Simulation summary

When Ga<sub>2</sub>GeSe in I-42d is calculated with HSE06, the CBM effective mass is 0.06 mₑ.

When V<sub>2</sub>Cu in P2<sub>1</sub>/m is calculated with PBEsol, the D(E) averaged from about 0.2 eV below to about 0.2 eV above E<sub>F</sub> is 1.041 states/eV per atom, the shear modulus (VRH average) is 58.73 GPa, the VRH Young's modulus is 159.5 GPa, the Voigt-Reuss-Hill Poisson ratio ν<sub>VRH</sub> is 0.358, the isotropic aggregate V<sub>P</sub> is 5.991 km s⁻¹ and the transverse acoustic velocity v<sub>T</sub> in polycrystalline form is 2.816 km s⁻¹.